DFT results

| Formula | Symmetry | Case | Functional | Remark | Result |
|---|---|---|---|---|---|
| NiBi2O6 | P42/mnm | - | SOGGA | - | electronic DOS in a window of about ±0.4 eV centered on the Fermi energy 0.376 states/eV per atom; spin polarization near E_F 21.76 % |
| Y5SnS4 | I4/m | - | PBEsol | - | atomic volume 22 Å³ per atom |
| (010)-oriented Pd2Ni3GeSi3 surface | Amm2 | 5.4 Å film | vdW-DF3-opt2 | - | electronic DOS in a window of about ±0.2 eV centered on the Fermi energy 0.641 states/eV per atom |
| In4SbSe3 | I4/mmm | neutral In monovacancy (next to 2 Sb and 4 Se), 32-atom cell, from the pure elements | PET-MAD-S 1.6 (machine-learned potential) | - | formation energy E_f 0.6 eV |
| (100)-oriented BaSO4 surface | Pnma | 13.3 Å film | LDA | - | valence band maximum below the vacuum level 5.5 eV |
| ZrTa2Pt2Se10 | P3m1 | neutral Ta monovacancy (site 2 of 2), 45-atom cell, from the pure elements | PET-OMat-S (machine-learned potential) | doubtful: it includes the strain energy of another functional's geometry | formation energy E_f 2.7 eV |
| Mo6IrCu | Pm-3 | neutral Mo antisite on the Ir site, 32-atom cell, from the pure elements | PET-OMat-S (machine-learned potential) | - | formation energy E_f 1.4 eV |
| (11-20)-oriented Zr4SnC2Sb surface | P-6m2 | 5.1 Å film | HSE06 | - | theoretical bandgap energy 0.0 eV |
| Ba2GaTe4 | P21/m | neutral Te monovacancy (site 3 of 3), 28-atom cell | r²SCAN | doubtful | electronic DOS in a window of about ±0.4 eV centered on the Fermi energy 0.009 states/eV per atom |
| HfPd2P2 | P-3m1 | neutral Hf antisite on the P site, 30-atom cell, from the pure elements | SevenNet-l3i5 (machine-learned potential) | - | formation energy E_f 2.2 eV |
| Y2FeC2 | C2/m | neutral C monovacancy (next to 1 Fe), 30-atom cell | r²SCAN | doubtful | electronic DOS in a window of about ±0.4 eV centered on the Fermi energy 0.504 states/eV per atom; spin polarization near E_F -26.28 %; net spin magnetization integrated over the cell 8.959 μ_B |
| FrAt | Pm-3m | - | PBEsol | - | compression modulus 12 GPa |
| CdHgZn3Se5 | Imm2 | - | PBEsol | - | compression modulus 60 GPa |
| Zr3AlC | Cmcm | neutral C monovacancy, 30-atom cell | r²SCAN | - | mean outward relaxation of the nearest neighbours around the defect 0.058 Å; largest host-atom relaxation distance 0.068 Å |
| (11-20)-oriented TiSe surface | P-6m2 | 6.7 Å film | r²SCAN+SOC | - | valence band maximum below the vacuum level 3.9 eV |
| MgGa2SiN4 | I-42m | - | r²SCAN | - | ΔH_f -1.0 eV per atom |